Calculated properties

[r2SCAN+U] triclinic Fe1 Ge1 Ni2 O6 [P1]: calculated bandgap = 0.7 eV